formula; space group; case; theory; remark; result
freestanding (111)-oriented Hf0.5Zr0.5O2 thin film 2 cation layers thick, cut from the ferroelectric orthorhombic Pca2_1 phase; -; polarization along c, alternating Hf and Zr planes, 1×2 supercell, 1 O²⁻ moved from the negative to the positive surface per 91 Å² cell; HSE06 on r2SCAN+rVV10 geometries; "not checked against measurements; it may have no barrier to the lower form; only metastable; the k-mesh can miss a band edge"; "surface ionization energy at the positive end of the polarization 7.27 eV; IP (P⁻ surface) 6.82 eV; electron affinity of the positive polar surface 3.39 eV; EA of the negatively polarized surface 2.94 eV; calculated band gap (counting any surface states) 3.9 eV"
clean (111) surface of copper; -; "F atom (bonded to C; F-C 1.36 Å; one of 4 alike) of intact adsorbed hexafluorobutadiene, adsorption density 1.14 nm⁻²"; RPBE ΔSCF on r2SCAN+rVV10 geometries; not checked against measurements; shift in fluorine 1s binding energy, referred to the vacuum level by adding the adsorbate-free surface's work function, from that of C-bonded F lying 1.31 Å from its heavy neighbor in C4F6 vapor -4.11 eV
elementary step hfac* → CF3C(O)CC(CF3)O* + H* over Rh(111); -; hfac: hexafluoroacetylacetonate; optB88-vdW//rev-vdW-DF2; not checked against measurements; ΔE of reaction with adsorbates at infinite separation 0.23 eV
thermal-mode ALD Mo on Mo(321) (precursor: MoO2I2, co-reactant: B2H6); -; doses: 10 Pa for 2 s then 100 Pa for 10 s, with 5 s purges; a mean-field microkinetic model on r2SCAN+rVV10//rev-vdW-DF2 (worse than guessing on published processes); "this model missed its lab check; every site acts as a step edge in the model; saturation is unsure, as dense layers rebuild the surface; no growth of Mo, with solid B favoured; that may be false, as this functional puts deposition too far uphill; the precursor alone deposits more if its residues can form a compound"; net Mo GPC at 300 °C 0.00 atoms/nm²
Y-doped m-ZrO2 (P21/c, 6.25% cation substitution, charge-compensating vacancies at 1.56% of O sites, dopants sequentially filling neighboring cation planes normal to the polar-phase b axis); -; Zr30Y2O63 supercell, cell shape and volume relaxed to zero stress; r2SCAN+rVV10; -; "Q_Bader(Y), mean 2.23 e; Q_Bader(Zr), mean 2.68 e; Q_Bader(O), mean -1.35 e"
the gas-phase dissociation BHFCl → BFCl + H; -; -; B2GP-PLYP-D3(BJ)//ωB97X-D3(BJ); not checked against measurements; dissociation energy at 0 K 4.45 eV
the reaction Al(N(CH3)2)F* → AlF* + N(CH3)2* on Al/Co-terminated CoAl(110); -; -; RPBE//rev-vdW-DF2; this method puts whole depositions too far uphill; ΔE of reaction with adsorbates at infinite separation 0.35 eV
Ge-Si bond breaking by HF2⁻(aq) in SiGe modeled as a GeH(SiH3)F-SiH3 cluster; -; 3 extra explicit H2O, [etchant] = 1 M, associative pathway; LC-ωPBE-D3(BJ)/SMD//B3LYP-D4; "this method missed its lab check; the change with temperature is unreliable; rough, as its top isn't a saddle; ωB97M-V's barriers for Ge and SiGe are far above those from measured etch rates"; log10 of the Eyring rate constant per bond (s⁻¹) at 80 °C and 1 M etchant -12.4
Sc-substituted rutile TiO2 (8-f.u. supercell, 2 Sc_Ti, 1 oxygen vacancy); -; lowest arrangement found, (110) film clamped to the lattice of RuO2, space group Imm2; LDA; "not checked against measurements; for one orientation of the dopants"; "E(strained) − E(stress-free) 49.8 meV per formula unit; ⟨σ∥⟩ (tension positive) -6.0 GPa; in-plane film strain due to the basal lattice mismatch (positive if tensile) -3.60 %; imposed in-plane lattice strain via the c-axis length (+ = tensile) 1.79 %"
hydroxylated (111) surface of bixbyite-type Y2O3 with a bridging OH coverage of 3.1 nm⁻²; -; "surface Y atom (bonded to 5 O, and to O of the adsorbate; 1.3 Å below the adsorbate-free surface's top heavy atom; one of 2 alike) beside the adsorbed product of the step O-H* + MoO2Cl2 → O-MoO2Cl* + HCl, adsorption density 0.52 nm⁻²"; r2SCAN on r2SCAN+rVV10 geometries; the product may have lower forms; "Bader effective charge of yttrium in the ground state 2.22 e; net Bader charge of the core-ionized yttrium atom, core-hole charge included 2.55 e"
β-Si3N4; P6_3/m, No. 176; B–C defect pair (BSi–CSi), ground-state configuration in each charge state; HSE06; "the pair may not be bound; the supercell may bias an open shell's anisotropy; its two charges lie on unlike sites or axes; not checked against measurements"; "defect level E(0/-1) − Ev, hydrostatic strain with ΔV/V₀ = -1.5% 1.219 eV; defect level E(0/-1) − Ev, hydrostatic strain with ΔV/V₀ = +1.5% 1.539 eV; (0/-1) charge transition level above the VBM at -2% biaxial strain in the (001) plane 0.716 eV; (0/-1) charge transition level above the VBM at +2% biaxial strain in the (001) plane 2.087 eV; ε(0/-1) − E_VBM for the lowest-energy orientation under [100] uniaxial stress at -1% strain 1.376 eV; ε(0/-1) − E_VBM for the lowest-energy orientation under [100] uniaxial stress at +1% strain 1.532 eV"
diamond cubic Si; Fd-3m, No. 227; substitutional Y (YSi), defect charge -1, Y relaxes away from the ideal site; PBEsol; "from a small supercell, whose images affect the defect strongly; rough, as it relaxed to another structure than r2SCAN's; that move may be an artifact of one k-point; rough, as its distortion may be an artifact of one k-point"; "d(Y–Si) for the nearest Si atom among the neighbours of Y and of its original site 2.73 Å; Y–Si stretching force constant for the nearest Si among the neighbors of Y and of its initial site 6.0 eV/Å²; interatomic distance from Y to its 2nd nearest Si among the neighbours of Y and of its original site 2.77 Å; Y–Si stretching force constant for the 2nd nearest Si atom among the neighbors of Y and of its initial site 5.8 eV/Å²; yttrium–silicon separation (3rd closest Si atom neighbouring Y or its initial position) 2.85 Å; Y–Si stretching force constant for the 3rd nearest Si among the neighbors of Y and of its initial site 4.1 eV/Å²"
aqueous cleavage of the Si-N bond of SiCl(OH)2-NHSiH3 (a cluster model of nitride with leftover Cl) by acid hydrolysis with H3O⁺; -; 3 extra explicit H2O, [etchant] = 1 M, associative pathway; LC-ωPBE-D3(BJ)/SMD//B3LYP-D4; "this method missed its lab check; ωB97M-V's Si-N barriers are far below those from measured etch rates"; "free energy of activation ΔG_act (25 °C, max. rise from reactants or any prior minimum) 57.4 kJ mol⁻¹; log10 of the Eyring rate constant per bond (s⁻¹) at 25 °C and 1 M etchant 2.7"
interstitial C at the Σ5 (310)[001] symmetric tilt grain boundary in fluorite CoSi2; -; segregant areal density 1.12 nm^-2; LAK + Landauer transport; "the same calculation in r2SCAN missed its lab check on pure metals' clean boundaries; a lower structure may exist; may not be converged"; "increase in resistance-area product over the clean boundary 1.05 fΩ m²; RA product 3.52 fΩ m²; electron reflection coefficient R (mean) 73.5 %; area-normalized Landauer conductance 0.2088 ×10¹⁵ S/m²"
α-cristobalite SiO2(101) with 4.9 F per nm²; -; reaction Si* + F* + Si(CH3)3(OCH3)(g) → Si(OCH3)* + SiF(CH3)3(g) at a top Si atom (originally bonded to 3 O and 1 F), 1.63 nm² cell; RPBE//r2SCAN+rVV10; not checked against measurements; reaction energy of the ligand's uptake -0.19 eV
(0001) face of bare ruthenium; -; ordered monolayer of the carboxylic acid C7H6O2 (R-COOH → RCOO* + ½ H2, R = phenyl), areal density 3.97 nm⁻², 2-molecule supercell; optB88-vdW on rev-vdW-DF2 geometries; "not checked against measurements; noisy by about 0.05 eV"; work function Φ of the uncoated substrate 5.32 eV
amorphous InGaZnO4 of low density (5.53 g/cm³); -; "Zn atom (neighbours O at 1.94, 1.94 and 2.09 Å; H at 1.62 Å; nearest metal Zn at 2.85 Å; 1.62 Å from the defect) at interstitial H (charge -1; as H on metal; nearest metals Zn at 1.6 Å, Zn at 1.7 Å, In at 3.2 Å, In at 3.4 Å and Zn at 3.4 Å)"; LAK ΔSCF on r2SCAN geometries; "not checked against measurements; a learned potential made the glass; usually not the lowest form at this charge; without the cell's charged background, about 0.2 eV higher per unit of positive charge"; zinc 2p core-level binding energy minus its mean value in the film without defects 0.17 eV
rhombohedral Sb2Te3; R-3m; P on Te's site, on the 6c site with 3 Sb neighbours at a mean 3.00 Å; DD-RSH-CAM + a hydrogenic model with r2SCAN's band mass; "an unsure finite-size correction; spin-orbit coupling matters here, and is left out; this method missed its lab check"; "(0/-1) thermodynamic transition level above the valence band edge 0.00 eV; (0/-1) thermodynamic transition level below the conduction band edge 0.28 eV"
(2×1) Si0.5Ge0.5(100) with one fluorine atom chemisorbed on each atom of the surface dimers; -; "etch step (*Ge)(*Si)SiF2 + HF(g) → (*Ge)SiF3 + *SiH (HF breaking the Si-Si back bond; once the site has reacted with 1 F2), at the Si that starts bonded to F at 1.59, F at 1.59, Si at 2.34 and Ge at 2.38 Å, whose 2.34 Å bond breaks, 1.22 nm² cell"; RPBE//r2SCAN+rVV10; "not checked against measurements; one random arrangement of the alloy"; "adsorption energy of the pre-reaction complex (negative if exothermic) 0.02 eV; product energy minus the sum of the isolated reactant energies -0.77 eV"
4H-SiC(0001) with each outermost Si capped by one OH; -; "F atom (in HF, which has no bond to the surface; bonded to H; accepting an H bond from O, donating an H bond to O) of reacted F2 (split into F (on Si) and HF (with H from the slab, with no bond to the surface)), adsorption density 1.02 nm⁻²"; r2SCAN on r2SCAN+rVV10 geometries; "an idealized termination; other products may be lower"; "Bader effective charge of fluorine in the ground state -0.79 e; net Bader charge of the core-ionized fluorine atom, core-hole charge included 0.01 e; number of electrons gained by the adsorbate on core-hole formation from Bader analysis, which overestimates the charge transfer 0.16"
amorphous Al2SiO5; -; reaction Si-O + HF → Si-F + H-O of one molecule with one Si-O bond, at one 1.7 Å bond picked as typical, with the attacked Si bonded to 4 O, and the leaving O to 2 Si and 1 Al at angles of 92° and 139° to the bond; r2SCAN+rVV10; "this method missed its lab check on reaction energies; a learned potential made the glass; other bonds change too; the search is unsure in glasses with a metal; includes a lasting rearrangement of the glass"; "change in Gibbs free energy on reaction at 1 bar per gaseous species and 25 °C 0.37 eV; change in Gibbs free energy on reaction at 1 bar per gaseous species and 400 °C 0.96 eV; change in Gibbs free energy on reaction at 1 bar per gaseous species and 900 °C 1.72 eV"
0.25 ML O(fcc)/Ir(111)-(2×2); -; Cl atom (bonded to Cl) of intact adsorbed Cl2, adsorption density 0.98 nm⁻²; r2SCAN on r2SCAN+rVV10 geometries; at best metastable, as a reacted form is lower; "Bader effective charge of chlorine in the ground state -0.18 e; net Bader charge of the core-ionized chlorine atom, core-hole charge included 0.06 e; number of electrons gained by the adsorbate on core-hole formation from Bader analysis, which overestimates the charge transfer 0.96"
amorphous HfO2 with 6.7×10¹⁴ OH/cm²; -; reaction O-H* + InMe3 → O-InMe2* + CH4 (InMe3 = trimethylindium), cell footprint 1.19 nm²; rev-vdW-DF2//r2SCAN+rVV10; "r2SCAN+rVV10 missed its lab check on barriers; one patch of a glass that a learned potential made"; "Ea from the adsorbed state 0.40 eV; transition-state energy referenced to the reactants at infinite separation -0.56 eV"
boron-doped wurtzite AlN (16.7% of cation sites); -; σ = 0, single SQS configuration, Al40B8N48; LDA; the same calculation in r2SCAN+rVV10 missed its lab check; "high-frequency relative permittivity ε∞ perpendicular to c 4.60; extraordinary component of the high-frequency dielectric tensor, E ∥ c 4.80"
gaseous MoO2Cl(NH2); -; name: amidochlorodioxomolybdenum; ωB97X-D3(BJ); -; "zero-point energy EZP 0.925 eV; minimum harmonic frequency ω_min 166 cm-1; highest normal-mode frequency (harmonic) 3686 cm-1"
theta-Al2O3; C2/m; interstitial H next to interstitial H, charge 0, Cs symmetry, atom: the other of the defect's two H, with 1 H and 2 Al as neighbours; r²SCAN; -; "largest eigenvalue of the on-site force-constant matrix (all other atoms held fixed) 37.7 eV/Å²; on-site IFC (intermediate axis, other atoms fixed) 4.11 eV/Å²; smallest eigenvalue of the on-site force-constant matrix with all other atoms held fixed 3.25 eV/Å²; EZP(H) − EZP(D) in the harmonic approximation 81 meV"
the reaction Co(CH3C(O)CHC(CH2)O)(acac)2* → Co(acac)2* + CH3C(O)CHC(CH2)O* on Co/Si-terminated CoSi(100); -; acac: acetylacetonate; harmonic transition-state theory on r2SCAN+rVV10//rev-vdW-DF2; "the same calculation in rev-vdW-DF2 missed its lab check on barriers; the energy of spin polarization is rev-vdW-DF2's; may be too high, as its change with spin is borrowed; the barrier may be too low, as DFT didn't follow the whole path; the barrier may be far too high, as the path may not begin at the reactant's lowest pose; the slab's lower magnetic state isn't used"; "base-10 logarithm of the forward reaction rate constant in s⁻¹ at 200 °C 3.5; base-10 logarithm of the forward reaction rate constant in s⁻¹ at 300 °C 5.4; base-10 logarithm of the forward reaction rate constant in s⁻¹ at 400 °C 6.8; log10(k_rev/s⁻¹) at 300 °C, per site at unit coverages 1.1"
TiCl4 adsorbed on a bare TiN(100) slab; -; molecular adsorption, coverage 0.86 nm⁻²; r2SCAN+rVV10; -; "shortest Cl-Ti bond length between adsorbate and surface 2.50 Å; shortest Ti-N bond length between adsorbate and surface 1.96 Å; largest Ti-Cl bond length change, adsorbed minus free molecule 0.211 Å"
NiSi(010) (clean surface, Pnma indexing, b = shortest axis); -; "surface Ni atom (bonded to 4 Si, and to C of the adsorbate; 0.1 Å above the adsorbate-free surface's top heavy atom) beside reacted hexafluorobutadiene (split into C4F5 (on Ni and Si) and F (on Si)), adsorption density 0.89 nm⁻²"; r2SCAN ΔSCF on r2SCAN+rVV10 geometries; "its lab check passed, but had no case like this; the thin slab distorts; the surface is metastable, as it has a lower form; other products may be lower"; "EB(Ni 2p3/2) − EB(substrate Ni 2p3/2) -0.47 eV; initial-state component of the Ni 2p3/2 binding energy shift with respect to the substrate line -0.41 eV; core-hole screening contribution to the Ni 2p3/2 BE shift relative to the substrate signal -0.06 eV"
gas-phase dissociation AlMeEt → AlMe + C2H5; -; -; r2SCAN-D4//ωB97X-D3(BJ); not checked against measurements; dissociation energy at 0 K 1.73 eV
gas-phase reaction AlMe2(NEt2) → AlHMe2 + EtN=CHMe; -; -; PBE0-D3(BJ); -; "transition-state imaginary wavenumber (magnitude) 534 cm-1; C···H separation in the TS structure for the bond undergoing scission 1.789 Å; Al···N separation in the TS structure for the bond undergoing scission 1.982 Å; forming Al-H bond length in the transition state 1.714 Å"
wurtzite GaN; P63mc; B on Ga's site next to interstitial N, charge +1, spin 1, about Cs symmetry, nucleus: N with 1 N at 1.27 Å, 1 B at 1.61 Å and 1 Ga at 2.12 Å, part of the defect and with the most spin; DD-PBE0 on HSE06 geometries; -; "a_iso(¹⁴N) 15.8 MHz; ¹⁴N anisotropic hyperfine constant b (A∥ = a + 2b) 13.4 MHz; ¹⁴N NQCC 0.82 MHz; spin-up minus spin-down electron count in the atom's Voronoi cell 0.812 electrons"